First-principles data

## Si₂Ge≡Ge• centre near the SiO<sub>2</sub>/relaxed Si<sub>0.25</sub>Ge<sub>0.75</sub>(001) interface, 0.9 Å into the Si0.25Ge0.75 from interface 1, total charge 0, reaction: Ge• + HF → Ge-F + H
LC-ωPBE + transition-state theory with a kT/h prefactor results
remark: one path at one site in one model; the released atom ends up bonded, not free; an end point may not be fully relaxed; the products have a lower arrangement; not checked against measurements
zero-point-corrected log10 of the reverse reaction rate in s⁻¹ at 125 °C: -0.6
zero-point-corrected log10 of the reverse reaction rate in s⁻¹ at 400 °C: 5.2

## an O vacancy near the interface of SiO2 on Si(001) (model 3), 2.0 Å into the amorphous SiO2 from interface 1, total charge +1, reaction: among the atoms of Si-H-Si, a step that breaks Si-H and forms Si-Si and O-H
HISS + transition-state theory with a kT/h prefactor results
remark: one path at one site in one model; a more direct path may be much lower; the products have a lower arrangement; not checked against measurements
zero-point-corrected log10 of the reverse reaction rate in s⁻¹ at 125 °C: -9.1
zero-point-corrected log10 of the reverse reaction rate in s⁻¹ at 400 °C: 0.1

## a Si dangling bond (backed by three O) near the interface of SiO2 on Si0.5Ge0.5(001) strained to Si, 3.6 Å into the amorphous SiO2 from interface 2, total charge 0, reaction: Si• + H2S → Si-SH + H
LC-ωPBE + transition-state theory with a kT/h prefactor results
remark: one path at one site in one model; not checked against measurements
zero-point-corrected log10 of the reverse reaction rate in s⁻¹ at 125 °C: 10.0
zero-point-corrected log10 of the reverse reaction rate in s⁻¹ at 400 °C: 11.4

## Ge dangling bond with three Ge back-bonds in the near-interface region of Ge(001) covered by SiO<sub>2</sub>, 0.7 Å into the Ge from interface 1, total charge 0, reaction: Ge• + NH3 → Ge-NH2 + H
r2SCAN + transition-state theory with a kT/h prefactor results
remark: one path at one site in one model; the released atom ends up bonded, not free; the bonds that change differ from those named; the end differs between HSE06 and r2SCAN; not checked against measurements
zero-point-corrected log10 of the reverse reaction rate in s⁻¹ at 125 °C: 2.9
zero-point-corrected log10 of the reverse reaction rate in s⁻¹ at 400 °C: 7.2

## In dangling bond (back-bonded to two As and one O) near the Al<sub>2</sub>O<sub>3</sub>/In-terminated InAs(001) interface, 0.7 Å into the InAs from interface 2, the lower cation-terminated (001) face of InAs against Al2O3, total charge +1, reaction: In-H → bare In + H in a nearby bond
r2SCAN + transition-state theory with a kT/h prefactor results
remark: one path at one site in one model; may include a change elsewhere in the stack; not checked against measurements
zero-point-corrected log10 of the reverse reaction rate in s⁻¹ at 125 °C: -0.2
zero-point-corrected log10 of the reverse reaction rate in s⁻¹ at 400 °C: 5.4

## near-interface Ga dangling bond with three As back-bonds at Al<sub>2</sub>O<sub>3</sub>/In<sub>0.5</sub>Ga<sub>0.5</sub>As(110), 1.2 Å into the In0.5Ga0.5As from interface 1, the upper (110) face of In0.5Ga0.5As against Al2O3, total charge 0, reaction: Ga• + H2O → Ga-OH + H
r2SCAN + transition-state theory with a kT/h prefactor results
remark: one path at one site in one model; the released atom ends up bonded, not free; a carrier stays in the bands, so the reacting atoms have another charge; not checked against measurements
zero-point-corrected log10 of the reverse reaction rate in s⁻¹ at 125 °C: 0.3
zero-point-corrected log10 of the reverse reaction rate in s⁻¹ at 400 °C: 5.7

## oxygen vacancy (V_O) close to the interface between amorphous HfO<sub>2</sub> and amorphous SiO<sub>2</sub> (model 2), 1.2 Å into the amorphous SiO2 from interface 1, total charge 0, reaction: Si-Si + HF → Si-F + H-Si
r2SCAN + transition-state theory with a kT/h prefactor results
remark: one path at one site in one model; an end point may not be fully relaxed; may include a change elsewhere in the stack; the products have a lower arrangement; not checked against measurements
zero-point-corrected log10 of the reverse reaction rate in s⁻¹ at 125 °C: -10.9
zero-point-corrected log10 of the reverse reaction rate in s⁻¹ at 400 °C: -1.0

## regular Al-O bond in the near-interface region of Al<sub>2</sub>O<sub>3</sub> on the (001) surface of Si, 1.8 Å into the amorphous Al2O3 from interface 1, the upper (001) face of Si against Al2O3, total charge 0, reaction: Al-O + H2O → Al-OH + H-O
HSE06 + transition-state theory with a kT/h prefactor results
remark: one path at one site in one model; an end point may not be fully relaxed; more than one step, with one saddle converged; not checked against measurements
zero-point-corrected log10 of the reverse reaction rate in s⁻¹ at 125 °C: 2.5
zero-point-corrected log10 of the reverse reaction rate in s⁻¹ at 400 °C: 7.0

## oxygen vacancy near the interface of germanium (001) with GeO<sub>2</sub>, 5.1 Å into the amorphous GeO2 from interface 2, total charge 0, reaction: Ge-Ge + a free H atom → Ge• + H-Ge, or a bridge of H
HISS + transition-state theory with a kT/h prefactor results
remark: one path at one site in one model; not checked against measurements
zero-point-corrected log10 of the reverse reaction rate in s⁻¹ at 125 °C: -15.1
zero-point-corrected log10 of the reverse reaction rate in s⁻¹ at 400 °C: -3.4

## an O vacancy near the interface of amorphous ZrO2 on amorphous Al2O3, 0.6 Å into the amorphous ZrO2 from interface 1, total charge +2, reaction: H in the O vacancy + H on a nearby anion → the vacancy + H2
HSE06 + transition-state theory with a kT/h prefactor results
remark: one path at one site in one model; the vacancy has moved by the end; the products have a lower arrangement; not checked against measurements
zero-point-corrected log10 of the reverse reaction rate in s⁻¹ at 125 °C: -0.5
zero-point-corrected log10 of the reverse reaction rate in s⁻¹ at 400 °C: 5.2

## near-interface Si dangling bond with three C neighbours at nitrided SiO<sub>2</sub> on the (0001) and (000-1) faces of 4H-SiC, 0.7 Å into the 4H-SiC from interface 1, the Si face, (0001), of 4H-SiC against nitrided SiO2, total charge 0, reaction: Si-H + HCl → Si-Cl + H2
HISS + transition-state theory with a kT/h prefactor results
remark: one path at one site in one model; the products have a lower arrangement; not checked against measurements
zero-point-corrected log10 of the reverse reaction rate in s⁻¹ at 125 °C: -4.0
zero-point-corrected log10 of the reverse reaction rate in s⁻¹ at 400 °C: 3.1